DFT results

film of TaC(100) on AlAs(110)
functional: r²SCAN+rVV10
remark: this method failed a lab check: work of separation
W_sep: 0.90 J m⁻²

P63/mmc Zr2InN(0001) on Pm-3m ScPt3(111)
functional: r²SCAN+rVV10
W_sep: 4.93 J m⁻²
shortest film–substrate distance: 2.69 angstrom
CPD: -0.38 eV